Simulation summary

Crystal & Symmetry & Method & Cell volume per atom [Å3/atom] \\
\hline
La3Ni2N3Sb2 & I4/mmm, tetragonal & PET-OMat-S (machine-learned potential) & 19 \\
Co3AgCu2 & Pm, monoclinic & MACE-MPA-0 (machine-learned potential) & 13 \\
InAl4AsSb2P2 & Imm2, orthorhombic & HSE & 25 \\
NbTe2Se & Pm, monoclinic & rev-vdW-DF2 & 26 \\
CdHgTe2 & Cm, monoclinic & Stillinger-Weber (force field) & 34 \\
PbSn2SSe2 & I4/mmm & GGA-PBEsol & 26 \\
AgCuGa2Te2Se2 & C2 & r²SCAN & 26 \\
Mg4ScZn5 & P4/mmm, tetragonal & GGA-PBEsol & 17 \\